Calculated properties

Within DFT-r2SCAN, a neutral Pb-on-Se antisite (site 3 of 3) in Pb5SSe3Te [Cm] (30-atom cell) is found to have a total spin magnetic moment of the cell of 1.994 μB and a largest atomic spin magnetic moment of 0.364 μB.